amorphous gallium zinc oxide with an atomic Ga:Zn ratio of 1:1, H atom (of a hydroxyl; nearest O at 0.986 and 1.77 Å; its O has Ga at 1.86 Å (which has 4 O), Zn at 2.02 Å (4 O)) at interstitial H (charge +1; as a hydroxyl; nearest metals Ga at 2.3 Å, Ga at 2.3 Å, Zn at 2.4 Å, Ga at 2.7 Å and Zn at 3.0 Å) | LAK on r²SCAN geometries (remark: such values missed their lab check, which had only other elements; a learned potential made the glass; includes a lasting rearrangement of the glass) | C_Q(²H): 0.222 MHz | electric field gradient asymmetry parameter: 0.12
orthorhombic (Pca2_1) Hf0.5Zr0.5O2(001) ferroelectric capacitor with Ta-terminated TaN(111) electrodes at zero bias, 8 cation layers thick, ordered alloy, rock-salt TaN strained to match the film, abrupt interfaces, single domain, polarization referenced to cubic fluorite, 1/2 extra O per outermost cation at the top interface, polarization pointing away from that interface | r²SCAN+rVV10 (remark: not checked against measurements; an electrode reconstructed) | out-of-plane electric field E_z inside the film (negative if antiparallel to P): 6.2 MV/cm
α-cristobalite SiO2(101) with 4.9 single silanols per nm², etch step (*CH2)SiF(CH3)2 + HF(g) + H2O(g) → *CH3 + H2O(g) + SiF2(CH3)2(g) (HF breaking the last Si-C back bond, with H2O as the proton's relay), 1.63 nm² cell | r²SCAN+rVV10 | slab valence band maximum (VBM) including surface states, relative to vacuum, before reaction: -7.63 eV | LUMO level of the slab before the etch step (E_vac = 0): -1.11 eV | change in outward dipole moment per cell from the initial surface to the transition state: -0.36 e Å
the reaction IrCl(CO)3* → IrCl(CO)2* + CO* on Ir(111) precovered with 6.8 Cl per nm², 1.03 nm² cell | r²SCAN+rVV10//rev-vdW-DF2 (remark: the same calculation in rev-vdW-DF2 missed its lab check on clean surfaces' barriers; the layer rearranges into a higher form than its reference, and a lower one may exist) | reaction barrier measured from the adsorbed reactant: 0.48 eV | E_TS relative to the gas-phase reactant: -1.56 eV | change in transition-state energy from the clean surface, with both energies relative to the gas: 2.37 eV
amorphous Ga2O3, O atom (neighbours Ga at 1.83 Å (which has 4 O), Ga at 1.89 Å (4 O), Ga at 1.94 Å (5 O)), quenched, defect-free, sample ID 6, 1 eV broadening applied, energy calibrant: measured ZnO peak | LAK with a full core hole on r²SCAN geometries (remark: not checked against measurements; a learned potential made the glass) | X-ray absorption cross-section σ at O K-edge peak 1 of 2: 1.27 Mb | σ_peak (O K-edge, 2nd of 2 peaks): 1.01 Mb
gaseous SiCpCl2, name: dichloro(cyclopentadienyl)silicon | binary-encounter-Bethe (BEB) theory on G0W0 levels//ωB97X-D3(BJ) (remark: not checked against measurements) | total electron ionization cross section at 10 eV: 0.334 Å² | total electron ionization cross section at 12 eV: 1.12 Å² | total electron ionization cross section at 15 eV: 3.69 Å² | total electron ionization cross section at 20 eV: 8.70 Å² | total electron ionization cross section at 30 eV: 15.7 Å² | total electron ionization cross section at 50 eV: 21.0 Å²
amorphous In-Ga oxide (In:Ga = 1:1), In atom (bonded to 6 O; 3.88 Å from the defect) at an O vacancy holding one H (charge +1; as H on metal; the missing O was bonded to 1 In and 2 Ga; nearest metals Ga at 1.9 Å, In at 2.2 Å, Ga at 2.4 Å, Ga at 2.9 Å and Ga at 3.5 Å) | HSE06 on r²SCAN geometries (remark: such values missed their lab check, which had only other elements; a learned potential made the glass) | ¹¹⁵In quadrupolar coupling constant C_Q: 245 MHz
amorphous CaMgSi2O6, reaction Si-O + NH3 → Si-NH2 + H-O of one molecule with one Si-O bond, at one 1.68 Å bond picked as typical, with the attacked Si bonded to 4 O, and the leaving O to 2 Si and 1 Ca at angles of 89° and 124° to the bond | PBE0-D3(BJ) on r²SCAN+rVV10 geometries (remark: a learned potential made the glass) | calculated E_g (Γ point, unreacted cell without the molecule): 6.59 eV | calculated Γ-point band gap of the supercell in the pre-reaction complex: 6.37 eV | calculated supercell band gap at Γ in the product state: 6.57 eV
CH3CH2OH(ads) → CH3CH2O(ads) + H(ads) on Me-amd-precovered (2.5 nm⁻²) Rh(111), 1.57 nm² cell, Me-amd: N,N'-dimethylacetamidinate | harmonic transition-state theory on RPBE//rev-vdW-DF2 | log10 k_b (s⁻¹ per site, unit coverages) at 300 °C: 7.1
gas-phase dissociative electron attachment e⁻ + PH(NEtMe)2 → P(NEtMe)2⁻ + H | ωB97M-V//ωB97X-D3(BJ) (remark: not checked against measurements) | thermodynamic threshold (T = 0 K): 2.65 eV
gaseous Ga(acac)3, name: tris(acetylacetonato)gallium | binary-encounter-Bethe (BEB) theory on G0W0 levels//ωB97X-D3(BJ) (remark: not checked against measurements) | electron energy at which the ionization cross section peaks: 80 eV
extra Sc atom in porous organosilicate glass (SiCOH) with two methyl groups to three Si, +1 charge state, Fermi level at the middle of the gap, averaged over supercells using the most stable site in each | r²SCAN (remark: not checked against measurements; the glass is a bond-switching model) | incorporation energy with respect to bulk Sc: -0.48 eV | dissolution energy with respect to a free Sc atom: -4.49 eV
MgZnSe2 [P-4m2], C on Mg's site, an ordered alloy, with the pure elements as reservoirs | HSE06 (remark: not checked against measurements) | formation energy at the VBM for charge state -2: 12.41 eV
cubic Y2O3 [Ia-3], Hf on Y's site next to Hf on Y's site, charge -1, spin 1/2, on the Y site with 6 O at a mean 2.28 Å and the Y site with 6 O at a mean 2.28 Å, about C1 symmetry, nucleus: Y with 6 O at 2.28 to 2.36 Å, 3.84 Å from the atom with the most spin | DD-PBE0 on HSE06 geometries | atomic spin population (Voronoi partitioning): 0.131 electrons
Al2SbAs [P-4m2], Gd on Al's site, an ordered alloy | r²SCAN+rVV10 | gadolinium Bader net charge at a total defect charge of 0: 1.62 e
a-La2Si2O7, reaction Si-O + HCl → Si-Cl + H-O of one molecule with one Si-O bond, at one 1.63 Å bond picked for a low product, with the attacked Si bonded to 4 O, and the leaving O to 1 Si and 3 La at angles of 86°, 89° and 155° to the bond | r²SCAN+rVV10 (remark: this method missed its lab check on reaction energies; a learned potential made the glass; other bonds change too; the search is unsure in glasses with a metal; the molecule falls apart with no barrier; includes a lasting rearrangement of the glass) | reaction free energy (25 °C, 1 bar of each gas): 0.49 eV | reaction free energy (400 °C, 1 bar of each gas): 1.04 eV | reaction free energy (900 °C, 1 bar of each gas): 1.73 eV
amorphous indium gallium oxide with an atomic In:Ga ratio of 1:5, O atom (bonded to 1 In and 2 Ga; 2.59 Å from the defect) at an O vacancy holding two H (charge 0; as two H on metals; the missing O was bonded to 1 In and 2 Ga; nearest metals Ga at 1.6 Å, Ga at 2.1 Å, In at 2.4 Å, Ga at 3.2 Å and Ga at 3.6 Å) | HSE06 on r²SCAN geometries (remark: such values missed their lab check; a learned potential made the glass) | ¹⁷O quadrupolar coupling constant C_Q: 4.52 MHz
amorphous In-Ga-Zn-O (In:Ga:Zn = 1:4:1), O atom (bonded to 2 Ga and 1 Zn; 3.44 Å from the defect) at an O vacancy (charge +2; the missing O was bonded to 3 Ga; nearest metals Ga at 1.6 Å, Ga at 2.3 Å, Ga at 3.0 Å, Ga at 3.2 Å and Ga at 3.3 Å) | LAK on r²SCAN geometries (remark: such values missed their lab check; a learned potential made the glass; includes a lasting rearrangement of the glass) | ¹⁷O quadrupolar coupling constant C_Q: 5.69 MHz
a-InGaZnO4 (6.9 OH/nm²), band of the Si-O stretch of O bonded to Ga and Si (mixed with the Ga-O stretch of O bonded to Ga and Si; one mode per cell) at the reacting site before the step O-SiH3* + H2O → O-SiH2(OH)* + H2 (earlier: SiH3(NiPr2) binds at O-H and loses NiPr2 as HNiPr2), 1.2 nm² per periodic cell | PBEsol (remark: not checked against measurements; one small patch, and a learned potential made the glass) | absolute IR intensity A per cell (E-field perpendicular to the surface): 31 km/mol
Ga atom inserted into amorphous Ti35Al15N50, largest interstitial voids as initial sites, relaxed, arithmetic mean over sites | RPBE on r²SCAN geometries (remark: the same calculation in r2SCAN missed its lab check; a learned potential made the glass; single hops understate the barrier to diffusion) | energy barrier of the most facile single hop: 1.07 eV | dissolution energy at the saddle point of the lowest-barrier hop, relative to bulk Ga: 2.71 eV
tetragonal rutile SnO2, Ca-for-Sn substitution, charge 0, spin 1, about C2v symmetry, nucleus: Sn with 6 O at 2.00 to 2.09 Å, 3.67 Å from the atom with the most spin, mean of 4 alike | HSE06 (remark: the isotropic part lacks core polarization) | a_iso(¹¹⁹Sn): 7.73 MHz | anisotropic ¹¹⁹Sn hyperfine coupling constant b (A∥ = a + 2b): -0.53 MHz
hydroxylated monoclinic ZrO2(-111) surface (4.5 bridging OH/nm²), surface Zr atom (bonded to 6 O, and to N of the adsorbate; 1.5 Å below the adsorbate-free surface's top heavy atom) beside intact adsorbed SiH2(NEt2)2, surface concentration Γ = 0.75 nm⁻² | HSE06 ΔSCF on r²SCAN+rVV10 geometries (remark: its lab check passed, but had no case like this; its calibration, in a metal, may not carry over; a bond of the surface opens; less sure for a transition metal in a compound) | Zr 3d5/2 binding energy (referenced to the vacuum level of the adsorbate-free surface, calibrated to one measured line): 185.93 eV
tetragonal TiTaN2 [I4_1/amd], O interstitial, energetically preferred site, O surrounded by 2 Ti, 2 Ta and 4 N | r²SCAN (remark: the real crystal is probably full of vacancies, unlike this ideal one; rough, from a coarse k-mesh) | trace of the relaxation volume tensor: 12.4 Å^3
tetragonal perovskite BaTiO3, Ge-for-Ti substitution | HSE06 (remark: the perfect host is probably unstable at 0 K; the host's gap is unsure) | E(1+/0) - E_VBM: 0.51 eV | E_CBM - E(1+/0): 2.84 eV